Task: estimate the r2SCAN result for LiTlI2 (space group Cmcm, orthorhombic) (remark: without LO-TO splitting).
Answer: highest Γ-point phonon frequency 308 cm-1

Q: What does PET-OMAD-S (machine-learned potential) give for Ca2MgH6 (space group P-3m1, trigonal) (remark: without LO-TO splitting)?
A: The highest Γ-point phonon frequency is 1367 cm-1.